r²SCAN gives Sr2LaOsO6 [P21] a ρ of 6.80 g/cc, a formation energy ΔEcp relative to the most competing phases of 4 meV atom⁻¹ and an E_coh per atom of 5.93 eV atom⁻¹.

GGA-PBE gives K2LiInSb2 [Ibam, orthorhombic] a ρ of 3.74 g/cc and an E_coh per atom of 2.35 eV atom⁻¹.

r2SCAN+rVV10 gives K3LuBr6 [R-3c, rhombohedral] a ρ of 3.76 g/cc, a formation energy ΔEcp relative to the most competing phases of 6 meV atom⁻¹ and an E_coh per atom of 3.67 eV atom⁻¹.

r²SCAN predicts that Ba3Pb2Pa2O12 [P4/mmm, tetragonal] has a ρ of 7.65 g/cc, a formation energy ΔEcp relative to the most competing phases of 15 meV atom⁻¹ and an E_coh per atom of 5.86 eV atom⁻¹.

GGA-PBE gives SrNi3O4 [Pm-3n, cubic] a ρ of 6.24 g/cc, an E_coh per atom of 4.78 eV atom⁻¹ and a total DOS at the Fermi energy of 0.22 per eV per atom.

r²SCAN predicts that Ga8O11 [P21/m, monoclinic] has a ρ of 5.92 g/cc, an E_coh per atom of 4.83 eV atom⁻¹ and a total DOS at the Fermi energy of 0.01 per eV per atom.

r²SCAN predicts that ScNiP [P-6m2, hexagonal] has a ρ of 5.03 g/cc, an E_coh per atom of 5.28 eV atom⁻¹ and a total DOS at the Fermi energy of 0.46 per eV per atom.

r2SCAN+rVV10 gives Cs2KAs [F-43m, cubic] a ρ of 4.12 g/cc, a formation energy ΔEcp relative to the most competing phases of 23 meV atom⁻¹ and an E_coh per atom of 1.84 eV atom⁻¹.

r2SCAN+U gives Fe3CrO6 [R3, rhombohedral] a ρ of 5.22 g/cc and a formation energy ΔEcp relative to the most competing phases of 7 meV atom⁻¹.

r²SCAN predicts that K2NaOsO6 [Fmm2, orthorhombic] has a ρ of 4.43 g/cc and an E_coh per atom of 4.22 eV atom⁻¹.

GGA-PBE gives Zr2Ti3Sn4 [P63/mcm, hexagonal] a ρ of 7.17 g/cc, a formation energy ΔEcp relative to the most competing phases of 33 meV atom⁻¹, an E_coh per atom of 4.97 eV atom⁻¹ and a total DOS at the Fermi energy of 0.63 per eV per atom.

r2SCAN+U gives Cs2CuNiO4 [P42/m, tetragonal] a ρ of 5.37 g/cc and a formation energy ΔEcp relative to the most competing phases of 225 meV atom⁻¹.

GGA-PBE gives Li9Si2B2 [P-3m1] a ρ of 1.34 g/cc, a formation energy ΔEcp relative to the most competing phases of 90 meV atom⁻¹, an E_coh per atom of 2.92 eV atom⁻¹ and a total DOS at the Fermi energy of 0.14 per eV per atom.

r²SCAN gives Y3Sn [Pm-3m, cubic] a ρ of 5.56 g/cc, a formation energy ΔEcp relative to the most competing phases of 113 meV atom⁻¹, an E_coh per atom of 4.37 eV atom⁻¹ and a total DOS at the Fermi energy of 0.63 per eV per atom.

r²SCAN predicts that In3GaP4 [I-42m, tetragonal] has a ρ of 4.60 g/cc, a formation energy ΔEcp relative to the most competing phases of 11 meV atom⁻¹ and an E_coh per atom of 3.35 eV atom⁻¹.

r2SCAN+rVV10 predicts that ScAlCO [R-3m, rhombohedral] has a ρ of 3.59 g/cc, a formation energy ΔEcp relative to the most competing phases of 15 meV atom⁻¹ and an E_coh per atom of 6.58 eV atom⁻¹.

r²SCAN predicts that VWPt2 [P4/mmm, tetragonal] has a ρ of 17.65 g/cc, an E_coh per atom of 6.39 eV atom⁻¹ and a total DOS at the Fermi energy of 0.488 per eV per atom.

r2SCAN+D4 predicts that AgPaSe3 [Cmc21, orthorhombic] has a ρ of 7.68 g/cc and a total DOS at the Fermi energy of 0.074 per eV per atom.

r2SCAN+U predicts that Li5Ti3O8 [P2/m] has a ρ of 3.56 g/cc and a formation energy ΔEcp relative to the most competing phases of 6 meV atom⁻¹.

r²SCAN predicts that MgNi3B2 [P6222] has a ρ of 6.26 g/cc, a formation energy ΔEcp relative to the most competing phases of -118 meV atom⁻¹, an E_coh per atom of 5.07 eV atom⁻¹ and a total DOS at the Fermi energy of 0.21 per eV per atom.

r²SCAN gives sodium hexafluoroarsenate [Fm-3m, cubic] a ρ of 2.74 g/cc, a formation energy ΔEcp relative to the most competing phases of 10 meV atom⁻¹ and an E_coh per atom of 3.73 eV atom⁻¹.

r²SCAN predicts that Zr3Mn3C [Fd-3m, cubic] has a ρ of 6.42 g/cc, a formation energy ΔEcp relative to the most competing phases of 49 meV atom⁻¹, an E_coh per atom of 5.29 eV atom⁻¹ and a total DOS at the Fermi energy of 0.53 per eV per atom.

r²SCAN gives β-tellurium trioxide a ρ of 6.32 g/cc, a formation energy ΔEcp relative to the most competing phases of -52 meV atom⁻¹ and an E_coh per atom of 3.63 eV atom⁻¹. Experiment gives it a density of 5.08 g/cm³ (288 to 298 K).

r²SCAN gives NpCoGe2 [Cmcm, orthorhombic] a ρ of 10.29 g/cc, a formation energy ΔEcp relative to the most competing phases of -24 meV atom⁻¹, an E_coh per atom of 4.71 eV atom⁻¹ and a total DOS at the Fermi energy of 0.57 per eV per atom.